DFT results

Calculations on gaseous SbCl2(NMe2) (name: dichloro(dimethylamido)antimony) with ωB97X-D3(BJ) yield a shortest Sb-Cl distance (center to ligand) of 2.332 Å, a longest Sb-Cl distance (center to ligand) of 2.356 Å, a Sb-N distance of 1.978 Å, a Cl-Sb-Cl angle of 95 degrees, a smallest Cl-Sb-N angle of 96 degrees and a largest Cl-Sb-N angle of 99 degrees.